{"compound": "otherwise H-covered Si(001)-2×1", "system": "band of the bend of GeH bonded to three Si (2 modes per cell) at the reacting site before the step I* + H* → HI(g) (at facing atoms of two dimer rows (Si-I and Ge-H)), 2.4 nm² cell", "method": "r²SCAN+rVV10", "ω_harm (lowest mode of the band) [cm⁻¹]": 560, "ω_harm (highest mode of the band) [cm⁻¹]": 567}
{"compound": "4H-SiC(0001) surface with all other sites capped by H", "system": "band of the bend of SiH bonded to three C (2 modes per cell) at the reacting site before the step Cl* + H* → HCl(g) (at two neighbouring top atoms (Si-Cl and Si-H)), 1.0 nm² supercell", "method": "r²SCAN+rVV10", "remark": "less sure, as it couples to atoms that were held", "ω_harm (lowest mode of the band) [cm⁻¹]": 784, "ω_harm (highest mode of the band) [cm⁻¹]": 801}
{"compound": "α-quartz SiO2(10-10) with 7.6 vicinal silanols per nm²", "system": "band of the torsion of OH bonded to Si (mixed with the motion of the slab's own bonds; skeletal bend at Si bonded to four O; 5 modes per cell), 1.3 nm² cell", "method": "r²SCAN+rVV10", "remark": "such values missed their lab check in r2SCAN+rVV10; less sure, as it couples to atoms that were held", "ω_harm (lowest mode of the band) [cm⁻¹]": 784, "ω_harm (highest mode of the band) [cm⁻¹]": 790}
{"compound": "hydroxyl-terminated α-Al2O3(0001) (15.3 μ-OH/nm²)", "system": "band of the bend of OH bonded to two Al and Hf (the lower in wavenumber of 2 such; 2 modes per cell) at the reacting site after the step O-H* + HfCl4 → O-HfCl3* + HCl, 1.4 nm² supercell", "method": "r²SCAN+rVV10", "remark": "such values missed their lab check in r2SCAN+rVV10; the product may have lower forms", "ω_harm (lowest mode of the band) [cm⁻¹]": 846, "ω_harm (highest mode of the band) [cm⁻¹]": 878, "ω_harm for an E-field along the surface normal [cm⁻¹]": 847, "harmonic frequency ω as probed by a surface-parallel IR field [cm⁻¹]": 869}
{"compound": "β-Si3N4(0001) surface terminated with 6.0 NH2 and 6.0 NH per nm²", "system": "band of the skeletal bend at C bonded to three C and Hf (mixed with the skeletal bend at CH bonded to two C and Hf; the lower in wavenumber of 2 such; 4 modes per cell) at the reacting site after the step N-H* + Hf(MeCp)2Me(OMe) → N-Hf(MeCp)2(OMe)* + CH4, 1.5 nm² supercell", "method": "r²SCAN+rVV10", "remark": "such values missed their lab check in r2SCAN+rVV10; the product may have lower forms; less sure, as it couples to atoms that were held", "ω_harm (lowest mode of the band) [cm⁻¹]": 338, "ω_harm (highest mode of the band) [cm⁻¹]": 349}
{"compound": "hydroxylated monoclinic HfO2(-111) with terminal and bridging OH densities of 2.3 and 2.3 nm⁻² respectively", "system": "band of the rock of CH3 bonded to Si (the higher in wavenumber of 2 such; 3 modes per cell) at the reacting site after the step O-H* + SiMe2(NMe2)2 → O-SiMe2(NMe2)* + HNMe2, 1.3 nm² supercell", "method": "r²SCAN+rVV10", "remark": "such values missed their lab check in r2SCAN+rVV10; the product may have lower forms", "ω_harm (lowest mode of the band) [cm⁻¹]": 785, "ω_harm (highest mode of the band) [cm⁻¹]": 836, "ω_harm for an E-field along the surface normal [cm⁻¹]": 796, "harmonic frequency ω as probed by a surface-parallel IR field [cm⁻¹]": 820}
{"compound": "(10-10) surface of AlN with one NH2 group bonded to each outermost aluminum and one hydrogen atom to each outermost nitrogen", "system": "band of the antisymmetric deformation of CH3 bonded to N (12 modes per cell) at the reacting site after the step N-H* + Hf(NMe2)4 → N-Hf(NMe2)3* + HNMe2, 0.9 nm² supercell", "method": "r²SCAN+rVV10", "remark": "noisy force constants; the product may have lower forms", "ω_harm (lowest mode of the band) [cm⁻¹]": 1452, "ω_harm (highest mode of the band) [cm⁻¹]": 1506, "ω_harm for an E-field along the surface normal [cm⁻¹]": 1479, "harmonic frequency ω as probed by a surface-parallel IR field [cm⁻¹]": 1472}
{"compound": "OH/H-terminated Ge(100)-(2×1) (one of each per dimer, all OH on the same side of the dimer row)", "system": "band of the rock of CH3 bonded to C (the 2nd highest in wavenumber of 3 such; 3 modes per cell) at the reacting site after the step O-H* + Hf(NEtMe)4 → O-Hf(NEtMe)3* + HNEtMe, 1.3 nm² supercell", "method": "r²SCAN+rVV10", "remark": "the product may have lower forms", "ω_harm (lowest mode of the band) [cm⁻¹]": 888, "ω_harm (highest mode of the band) [cm⁻¹]": 907, "ω_harm for an E-field along the surface normal [cm⁻¹]": 904, "harmonic frequency ω as probed by a surface-parallel IR field [cm⁻¹]": 891}